DFT results

formula; space group; system; method; remark; result
Rh2AgAu3Zn6; I4mm; -; GGA-PBEsol; -; "v_L (polycrystal) 4.081 km s⁻¹; isotropic aggregate V_S 1.846 km s⁻¹; elastic Debye temperature θ_D 253.8 K"
TiNb6Ga; Amm2; Al-for-Ga substitution, 1 out of 4; r2SCAN meta-GGA; -; "lattice parameter a 3.369 angstrom; b-axis length 9.093 angstrom; c 9.179 angstrom; mean distance between the dopant and its 14 nearest neighbours 3.041 angstrom; volume change per atom 0.166 %"
CaSn2S5; Pmmn; -; HSE06+D3(BJ); -; calculated band gap E_g 2.2 eV
RbKCaH4; I4mm; -; r2SCAN meta-GGA; -; volume per atom 20 Å³/atom
Mn2FeSi; I4/mmm; Al-for-Si substitution, 1 out of 8; GGA-PBEsol; doubtful; "average DOS within approximately ±0.4 eV of the Fermi level 0.952 states/eV per atom; spin polarization P close to the Fermi level 73.78 %; total spin moment per cell 15.08 μB; maximum atom-resolved spin moment 2.361 μB"
Sr2SnPbH12; R-3; -; MS2; -; "photon energy at which the absorption coefficient reaches 10 μm⁻¹ 2.533 eV; reflectivity at 589 nm 22.11 %; n at 589 nm 2.772; optical constant k at λ = 589 nm 0.082; n at 193 nm 1.729; optical constant k at λ = 193 nm 1.704"
RbCl3; P-1; (100) face, 11.0-Å-thick slab; r2SCAN meta-GGA; -; E_vac − E_VBM 7.2 eV
Sr2CuO2ClI; I4mm; neutral O vacancy defect, supercell of 35 atoms; r2SCAN meta-GGA; -; average DOS within approximately ±0.4 eV of the Fermi level 0.104 states/eV per atom
Y2HfN3; P-3m1; neutral N vacancy defect (next to 3 Hf and 3 Y), 24-atom supercell, referenced to the pure elements; r2SCAN+rVV10+SOC; -; defect formation enthalpy ΔH_f 4.7 eV
Pb4CdS5; I4/m; -; GGA-PBEsol; -; incompressibility 60 GPa
In6Al2N4AsP3; Cm; -; r2SCAN meta-GGA; -; "average distance between As and its 4 nearest neighbours 2.601 angstrom; average distance between P and its 4 nearest neighbours 2.502 angstrom"
Ag2InBSe4; I-4; -; PET-OMat-S (machine-learned potential); -; formation enthalpy -0.2 eV per atom
BaAg2ZnF8; P-1; neutral F interstitial, 36-atom cell, from the pure elements; PET-MAD-S 1.6 (machine-learned potential); -; defect formation enthalpy ΔH_f -1.5 eV
Mg5Au6Ga; C2/m; neutral Mg-on-Au antisite (next to 6 Au, 1 Ga and 7 Mg), 24-atom cell; HSE12s; doubtful; average DOS within approximately ±0.4 eV of the Fermi level 0.273 states/eV per atom
CsK2HSe2O8; Cm; -; vdW-DF-cx; -; electron band mass 0.71 m0
HfPd4Te5Se5; P3m1; neutral Te vacancy defect (site 3 of 5), supercell of 45 atoms; rev-vdW-DF2; -; average DOS within approximately ±0.4 eV of the Fermi level 0.448 states/eV per atom
In; P63/m; (11-20) surface, 8.8 Å film; r2SCAN meta-GGA; doubtful; average DOS within approximately ±0.2 eV of the Fermi level 0.435 states/eV per atom
BiSb3Te6; -; (010)-oriented film, roughly 8 angstroms thick, using the ordered phase's crystallographic axes; HSE06 hybrid DFT; -; E_vac − E_VBM 5.2 eV
CuGa5Te8; P-42m; -; HSE06 hybrid DFT; -; "calculated largest gap near E_F 1.023 eV; calculated highest occupied to lowest unoccupied eigenvalue gap 1.023 eV"
Sc3Sn; Pm-3m; -; GGA-PBEsol; -; incompressibility 70 GPa
AgSnCl3; R-3; -; PET-MAD-S 1.6 (machine-learned potential); -; "C44 2.69 GPa; Poisson's ratio ν_H in the Hill approximation 0.438; v_L (polycrystal) 2.564 km s⁻¹; isotropic aggregate V_S 0.854 km s⁻¹; elastic Debye temperature θ_D 95.92 K"
BaAgBi; P4/nmm; (100) face, 12.4-Å-thick slab; HSE06 hybrid DFT; -; calculated lowest direct band-gap energy E_dir 0.286 eV
Mg3Y4Ru2; P2/m; (110) face, 3.4-Å-thick slab; r2SCAN meta-GGA; -; WF 3.1 eV
In2Ga3As4Sb; Cm; neutral Cu interstitial, 30-atom supercell, referenced to the pure elements; DFT-LDA; doubtful: it includes the strain energy of another functional's geometry; defect formation enthalpy ΔH_f 1.4 eV